{"compound": "RuPt₄NiSi₄", "space_group": "Amm2", "method": "r2SCAN", "formation energy [eV per atom]": -0.58}
{"compound": "CoNiInSb", "space_group": "Pmma", "method": "PBEsol", "lowest optical phonon at the zone centre (negative if imaginary) [cm⁻¹]": 64.30}